Simulation summary

## amorphous InGaZnO_x (In/Ga/Zn molar ratio 5/1/6), O atom (bonded to 2 In and 2 Zn at 2.04 to 2.20 Å), no defects, quench #2
HSE06 on r2SCAN geometries results
remark: such values missed their lab check; a learned potential made the glass; the sign means little, as η is near 1
quadrupole coupling C_Q of ¹⁷O: -4.03 MHz

## second intermediate in the aqueous cleavage of the Si-O bond of SiF3-OSi(OH)3 (a cluster model of SiO2) by acid hydrolysis with H3O⁺, 3 further explicit waters, etchant at 1 mol/L, associative path; at this point: adduct
ωB97M-V/SMD//B3LYP-D4 results
Si-O Wiberg bond order (bond to the leaving group): 0.66
intrinsic atomic orbital charge on the central Si: 2.02 e
intrinsic atomic orbital charge on the leaving O: -1.02 e

## Co (P6₃/mmc), H atoms dispersed at random in the lattice interstices, 6.2 for every 100 sites of the host lattice, starting from ferromagnetic order
GGA-PBEsol results
mean size of an atom's magnetic moment: 1.45 μB
largest size of an atom's magnetic moment: 1.64 μB

## amorphous SiO2, one CH4 molecule, at one cell's lowest site, centred 3 Å from the nearest atom of the undisturbed glass, closest contact H to O 2.44 Å, at rest
r2SCAN+rVV10 results
remark: a learned potential made the glass
harmonic wavenumber of the guest with the glass held still (13th highest mode): 170 cm-1
harmonic wavenumber of the guest with the glass held still (14th highest mode): 120 cm-1
harmonic wavenumber of the guest with the glass held still (15th highest mode): 80 cm-1

## thermal ALD of CoAl on Al/Co-terminated CoAl(110) from Co(iPr-dad)2, then Al(N(CH3)2)3, then H2, doses: 10 Pa for 2 s then 100 Pa for 10 s then 100 Pa for 10 s, with 5 s purges, iPr-dad: 1,4-diisopropyl-1,4-diazabutadiene
a mean-field microkinetic model on rev-vdW-DF2 (worse than guessing on published processes) results
remark: this model missed its lab check; the model has no sink for the precursor's carbon, so any that stays limits growth; the cycles deposit an excess of the co-reactant's metal, with solid AlN favoured
net Al growth per cycle (300 °C): 6.2 atoms/nm²
net Co growth per cycle (300 °C): 0.15 atoms/nm²

## Ti(N(CH3)2)2Cl2 adsorbed on Si-terminated C54-TiSi2(111)
detailed balance with unit sticking on rev-vdW-DF2 results
remark: this method missed its lab check on binding energies
log10 of the desorption rate constant in s⁻¹ (200 °C): 3.9
log10 of the desorption rate constant in s⁻¹ (300 °C): 6.9
log10 of the desorption rate constant in s⁻¹ (400 °C): 8.9

## surface reaction CH₃CH₂OH_ads → CH₃CHOH_ads + H_ads on Ir(111) with 11.6 × 10¹⁴ cm⁻² of preadsorbed F, simulation cell of 1.03 nm² in the surface plane
harmonic transition-state theory on optB88-vdW//rev-vdW-DF2 results
remark: the same calculation in rev-vdW-DF2 missed its lab check on clean surfaces' barriers; any barrier to entering the layer is left out
log10 of the reaction probability per collision from the gas (300 °C, if the layer doesn't block it): 0.0

## Ba3Sn5 (Cmcm), r2SCAN structure, axes b < a < c
PBEsol + Boltzmann transport with a constant relaxation time results
remark: the same calculation in r2SCAN missed its lab check on Hall coefficients for a constant mean free path
ordinary weak-field Hall coefficient at 295 K (negative if electron-like) (field along a): 10.4 ×10⁻¹⁰ m³/C
ordinary weak-field Hall coefficient at 295 K (negative if electron-like) (field along b): 14.7 ×10⁻¹⁰ m³/C
ordinary weak-field Hall coefficient at 295 K (negative if electron-like) (field along c): -2.79 ×10⁻¹⁰ m³/C
ordinary weak-field Hall coefficient at 295 K (negative if electron-like) (averaged over directions): 7.45 ×10⁻¹⁰ m³/C

## nitrogen incorporated in place of oxygen in an amorphous In-Zn-O network (In-to-Zn ratio of 5 to 1), O site originally coordinated by three In atoms at 2.04, 2.07 and 2.11 Å
r²SCAN results
remark: a learned potential made the glass; not checked against measurements, and a related check on crystals missed; one site in one model
reaction energy of filling the O vacancy (negative if favourable) (from ½N2, charge 0 when empty and -1 when filled, Fermi level at the conduction band minimum): 1.94 eV
reaction energy of filling the O vacancy (negative if favourable) (from ½N2, charge +2 when empty and -1 when filled, Fermi level at the conduction band minimum): 2.49 eV

## unsupported (0001) slab of corundum-type α-Al₂O₃ (space group R3̄c) containing 8 cation layers, Miller indices referred to a 4.8 × 4.8 × 13.0 Å cell, NH substituted for O, 1 per 20 Å² surface cell on each side
LDA on r2SCAN+rVV10 geometries results
remark: not checked against measurements; sensitive to the arrangement of H
magnitude of the difference between its faces' vacuum levels: 0.00 eV

## the gas-phase reaction B(nPr)Cl2 → BCl2 + nPr
a collision-limit estimate on PBE0-D3(BJ) results
remark: not checked against measurements
log10 of an upper bound on the high-pressure rate constant in s⁻¹ (200 °C): -26.2
log10 of an upper bound on the high-pressure rate constant in s⁻¹ (300 °C): -18.2
log10 of an upper bound on the high-pressure rate constant in s⁻¹ (400 °C): -12.5

## Ge(100)-(2×1), with one OH and one H on each dimer, and every OH on the same side of the row, band of the umbrella of CH3 bonded to C (mixed with the wag of CH2 bonded to C and N; 3 modes per cell) at the reacting site after the step O-H* + Hf(NEtMe)4 → O-Hf(NEtMe)3* + HNEtMe, 1.3 nm² cell
GGA-PBEsol results
remark: the product may have lower forms
harmonic wavenumber (intensity-weighted mean): 1332 cm-1

## amorphous InGaZnO_x (In/Ga/Zn molar ratio 4/2/3), Ga atom (bonded to 4 O; 3.32 Å from the defect) at an O vacancy (charge 0; the missing O was bonded to 3 In and 1 Zn; nearest metals In at 1.9 Å, In at 2.2 Å, Zn at 2.3 Å, In at 2.3 Å and Zn at 3.2 Å)
LAK on r2SCAN geometries results
remark: such values missed their lab check; a learned potential made the glass; it may ionize in a larger cell
quadrupole coupling C_Q of ⁷¹Ga: 17.8 MHz

## monoclinic P21/c ZrO₂ with 6.25% cation-site Sc doping and 1.56% of O sites vacant for charge compensation, in-plane cell vectors of the polar phase's (001) plane scaled by 0% biaxial strain, own orientation of lowest energy, one special quasi-random Zr₃₀Sc₂O₆₃ cell
GGA-PBEsol results
remark: not checked against measurements
energy relative to the polar Pca21 film: -46.0 meV per formula unit

## gas-phase dissociation BH3(NMe3) → BH2(NMe3) + H
CCSD(T)//ωB97X-D3(BJ) results
remark: not checked against measurements
bond dissociation energy at 0 K: 4.34 eV

## gaseous trimethoxy(phenyl)silane (SiPh(OMe)3), C atom (bonded to H and 2 C; C-C 1.39 Å; the higher in binding energy of 2 such), isolated, in vacuum
PBEsol ΔSCF on r2SCAN+rVV10 geometries results
core-level C 1s binding energy (from the vacuum level, calibrated to one measured line): 290.27 eV
core-level C 1s binding-energy shift (relative to C bonded to 4 H in gaseous CH4): -0.57 eV

## amorphous InGaZnO_x (In/Ga/Zn molar ratio 3/1/2), O atom (bonded to 2 In, 1 Ga and 1 Zn; to 1 In, 1 Ga and 2 Zn without the defect; 2.68 Å from the defect) at interstitial H (charge -1; as H on metal; nearest metals Ga at 1.6 Å, Zn at 2.1 Å, In at 3.1 Å, Zn at 3.2 Å and In at 3.3 Å)
r²SCAN results
remark: not checked against measurements; a learned potential made the glass; usually not the lowest form at this charge; includes a lasting rearrangement of the glass; without the cell's charged background, about 0.2 eV higher per unit of positive charge; with the core hole its sign may differ
initial-state O 1s binding-energy shift (relative to its element's mean in the defect-free film): -0.17 eV
initial-state O 1s binding-energy shift (relative to the same atom without the defect): -0.27 eV

## Cu₃Al (Pmmn), aluminum vacancy (V_Al), a < b setting
RPBE + dilute-defect thermodynamics results
remark: the same calculation in r2SCAN missed its lab check on diffusion in compounds
effective (Arrhenius) formation energy at 300 °C (stoichiometric crystal): 1.29 eV
effective (Arrhenius) formation energy at 300 °C (0.2 at.% excess Al): 1.48 eV
effective (Arrhenius) formation energy at 300 °C (0.2 at.% excess Cu): 1.10 eV

## amorphous InGaZnO4 of low density (5.24 g/cm³), O atom (bonded to 1 In and 2 Ga; 2.94 Å from the defect) at an O vacancy holding one H (charge +1; as H on metal; the missing O was bonded to 2 Ga and 1 Zn; nearest metals Ga at 1.7 Å, Ga at 1.8 Å, Zn at 3.4 Å, Ga at 3.9 Å and In at 3.9 Å)
r²SCAN results
remark: such values missed their lab check; a learned potential made the glass
quadrupole coupling C_Q of ¹⁷O: 4.85 MHz
field-gradient asymmetry η: 0.61

## gaseous FeS⁻, sextet, anion of: iron monosulfide
ωB97M-V//ωB97X-D3(BJ) results
remark: the quartet is spin-contaminated, so the true gap may differ much; a ground state's spin is unsure
electronic energy of the quartet relative to the sextet: -0.07 eV

## β-Si3N4(0001) with 6.0 OH and 6.0 NH per nm², reaction O-H* + Mo(C6H6)2 → O-Mo(C6H6)(C6H6·H)*, 1.50 nm² cell
HSE06-D3(BJ)//r2SCAN+rVV10 results
remark: not checked against measurements; a structure isn't fully relaxed; the slab has a lower form
reaction energy (from the separated reactants to the adsorbed products): -0.16 eV

## O-site F dopant in amorphous InGaZnO (In/Ga/Zn = 3/2/1), O site, pre-defect bonds 1.86/1.95 Å to Ga and 2.15 Å to In, EF = EC, vs. ½F₂ and ½O₂
HSE results
remark: a learned potential made the glass; not checked against measurements; one site in one model; includes a lasting rearrangement of the glass
formation energy (charge +1): -1.03 eV

## the gas-phase ion-pair formation e⁻ + GeH2(PMe3) → GeH2⁻ + PMe3⁺ + e⁻
PBE0-D3(BJ)//ωB97X-D3(BJ) results
remark: not checked against measurements
thermochemical threshold energy at 0 K: 8.04 eV

## amorphous HfO2 with 6.7 F per nm², band of the antisymmetric Hf-O stretch of O bonded to three Hf (mixed with the Hf-F stretch of F bonded to Hf; skeletal bend at Hf bonded to F and five O; one mode per cell), 1.2 nm² cell
rev-vdW-DF2 results
remark: not checked against measurements; one small patch, and a learned potential made the glass
infrared intensity (per cell, field normal to the surface): 7.2 km/mol